First-principles data

| formula | system | functional | remark | result |
|---|---|---|---|---|
| amorphous form of InGaZnO₄ | O atom (bonded to 2 In and 2 Zn; 3.37 Å from the defect) at an O vacancy (charge +2; the missing O was bonded to 2 In and 1 Zn; nearest metals Zn at 2.0 Å, In at 2.1 Å, In at 2.3 Å, Zn at 2.7 Å and Zn at 3.1 Å) | r²SCAN | such values missed their lab check; a learned potential made the glass | C_Q (e²qQ/h) of ¹⁷O 3.29 MHz; η (EFG) 0.51 |
| amorphous In-Ga-Zn oxide (In:Ga:Zn = 1:2:1) | O atom (bonded to 1 In and 3 Zn; 3.28 Å from the defect) at an O vacancy holding one H (charge -1; as H on metal; the missing O was bonded to 1 In, 1 Ga and 1 Zn; nearest metals In at 2.0 Å, Zn at 2.1 Å, Ga at 2.6 Å, Ga at 3.2 Å and Zn at 3.5 Å) | r²SCAN | such values missed their lab check; a learned potential made the glass; metals trap two of the electrons, and in HSE06 such forms are almost never as stable as charge +1; includes a lasting rearrangement of the glass | C_Q (e²qQ/h) of ¹⁷O -1.53 MHz; η (EFG) 0.11 |
| non-crystalline In-Zn oxide of metal composition In:Zn = 1:5 | O atom (bonded to 1 In and 3 Zn; 3.25 Å from the defect) at interstitial H (charge -1; as a hydroxyl; nearest metals In at 2.3 Å, Zn at 2.4 Å, Zn at 2.5 Å, Zn at 2.5 Å and Zn at 2.6 Å) | HSE06 on r2SCAN geometries | such values missed their lab check; a learned potential made the glass; metals trap two of the electrons, and in HSE06 such forms are almost never as stable as charge +1 | C_Q (e²qQ/h) of ¹⁷O 2.42 MHz |
| amorphous In-Ga-Zn oxide (In:Ga:Zn = 5:1:3) | O atom (bonded to 3 In at 2.07 to 2.12 Å), defect-free, quenched sample 4 | LAK on r2SCAN geometries | such values missed their lab check; a learned potential made the glass | C_Q (e²qQ/h) of ¹⁷O 3.52 MHz |
| amorphous In-Ga-Zn oxide (In:Ga:Zn = 5:1:6) | O atom (bonded to 1 In and 3 Zn; 3.26 Å from the defect) at an O vacancy (charge +2; the missing O was bonded to 1 In and 3 Zn; nearest metals Zn at 2.0 Å, In at 2.3 Å, Zn at 2.4 Å, Zn at 2.5 Å and In at 3.6 Å) | LAK on r2SCAN geometries | such values missed their lab check; a learned potential made the glass | C_Q (e²qQ/h) of ¹⁷O 2.37 MHz |
| amorphous oxide with a metal composition of In:Ga:Zn = 2:1:1 | O atom (bonded to 1 In and 2 Ga; 3.41 Å from the defect) at an O vacancy (charge +2; the missing O was bonded to 1 In, 1 Ga and 2 Zn; nearest metals Zn at 1.9 Å, Ga at 2.0 Å, In at 2.0 Å, Zn at 2.7 Å and Zn at 3.7 Å) | LAK on r2SCAN geometries | such values missed their lab check; a learned potential made the glass; includes a lasting rearrangement of the glass | C_Q (e²qQ/h) of ¹⁷O 5.54 MHz |
| amorphous oxide with a metal composition of In:Ga:Zn = 4:2:3 | O atom (bonded to 3 In and 1 Ga at 1.86 to 2.28 Å), pristine structure from quench run 4 | HSE06 on r2SCAN geometries | such values missed their lab check; a learned potential made the glass | C_Q (e²qQ/h) of ¹⁷O 2.73 MHz |
| amorphous In-Ga oxide (In:Ga = 1:1) | O atom (bonded to 2 In and 1 Ga; 3.29 Å from the defect) at an O vacancy (charge 0; the missing O was bonded to 2 In and 1 Ga; nearest metals Ga at 1.7 Å, In at 1.9 Å, In at 2.0 Å, Ga at 3.7 Å and In at 3.7 Å) | HSE06 on r2SCAN geometries | such values missed their lab check; a learned potential made the glass; the structure isn't a minimum in HSE06 | C_Q (e²qQ/h) of ¹⁷O 5.07 MHz |